Task: estimate the PET-OMAD-S (machine-learned potential) result for AlGaN2 (P4/mmm).
Answer: excess enthalpy over a mechanical mixture of Fm-3m AlN and Fm-3m GaN 30.46 meV/atom